Q: What does r²SCAN+U give for BiMnSbO6 (P4_2nm)?
A: The avg. Bader charge (Bi) is 2.46 e, the avg. Bader charge (Mn) is 1.76 e, the avg. Bader charge (Sb) is 3.03 e and the avg. Bader charge (O) is -1.21 e.

Task: estimate the r²SCAN result for PuPt2GeH (Cmcm).
Answer: avg. Bader charge (Pu) 1.56 e, avg. Bader charge (Pt) -0.87 e, avg. Bader charge (Ge) 0.33 e and avg. Bader charge (H) -0.16 e

Task: estimate the r²SCAN + spin-orbit coupling result for C4H3N2O3PZn (P21/c).
Answer: spin splitting ΔE_VB 0.00 meV, α (VB spin splitting) 0.00 eV Å, conduction-band spin splitting Δ_c 0.00 meV and spin-splitting parameter α of the conduction band 0.00 eV Å

Q: What does r²SCAN+U give for Tutton salt Tl2Ni(SeO4)2·6H2O?
A: The nearest-neighbour bond length d(H–O) is 0.98 angstrom, the nearest-neighbour bond length d(Se–O) is 1.64 angstrom, the nearest-neighbour bond length d(Ni–O) is 2.03 angstrom and the nearest-neighbour bond length d(Tl–O) is 2.79 angstrom.

Task: estimate the r²SCAN+U result for VO2 (Pnma).
Answer: effective DOS N_v (T = 300 K) 6.7e+19 cm^-3, VB1–VB2 splitting in the spin channel of the VBM 0.00 eV and energy spacing ΔE between the α- and β-spin valence-band tops 2.40 eV

Task: estimate the r²SCAN result for Ba2InGe2 (P4/mbm).
Answer: absolute value of eQV_zz/h at the indium nucleus 157 MHz, highest In NQR frequency 26.2 MHz, main component V_zz of the EFG tensor at Ge -15.5 ×10²¹ V/m², η_Q(Ge) 0.51, absolute value of eQV_zz/h at the germanium nucleus 73.6 MHz and highest Ge NQR frequency 12.0 MHz

Q: What does r²SCAN give for antimony-121 Mössbauer spectra of AcZnSbO5 (C2/c)?
A: The antimony isomer shift referenced to InSb is 8.27 mm/s, the e²qQ for Sb is -1.47 mm/s, the main component V_zz of the EFG tensor at Sb is 3.36 ×10²¹ V/m² and the η_Q(Sb) is 0.62.

Task: estimate the r²SCAN result for KHgZnF6 (P-31c).
Answer: nearest-neighbour bond length d(Zn–F) 2.00 angstrom, nearest-neighbour bond length d(Hg–F) 2.21 angstrom and nearest-neighbour bond length d(K–F) 2.67 angstrom

Task: estimate the r²SCAN result for Zr2Ti3Ni2 (C2/m).
Answer: nearest-neighbour bond length d(Ti–Ni) 2.34 angstrom and nearest-neighbour bond length d(Zr–Ni) 2.77 angstrom

Q: What does r²SCAN+U give for A-site-ordered perovskite CeCu3Cr4O12?
A: The nearest-neighbour bond length d(Cu–O) is 1.90 angstrom, the nearest-neighbour bond length d(Cr–O) is 1.95 angstrom and the nearest-neighbour bond length d(Ce–O) is 2.54 angstrom.

Q: What does r²SCAN+U shifted to the HSE06 gap give for Li2UPuBr8 (P2/m)?
A: The n(0) is 1.87, the optical dielectric constant is 3.48, the index of refraction at 589 nm is 1.84, the Δn(λ → ∞) is 0.118, the birefringence (λ = 589 nm) is 0.095 and the direct optical absorption onset E_onset at 1 μm⁻¹ is 1.68 eV.

Q: What does r²SCAN give for Y2IrZn (P2_1/m)?
A: The nearest-neighbour bond length d(Ir–Zn) is 2.67 angstrom, the nearest-neighbour bond length d(Y–Ir) is 2.93 angstrom and the nearest-neighbour bond length d(Y–Zn) is 2.94 angstrom.